Simulation summary

We ran r2SCAN+rVV10 on a surface Hf atom (bonded to 7 O; 1.3 Å below the adsorbate-free surface's top heavy atom) beside reacted XeF2 (split into Xe (with no bond to the surface) and 2 × F (on Hf)) on hydroxylated monoclinic HfO2(001), with 7.6 bridging OH per nm² (coverage 0.95 per nm²) (remark: other products may be lower) and found that its shortest Hf–O bond length is 2.02 Å and its Hf-O bond length (max) is 2.34 Å.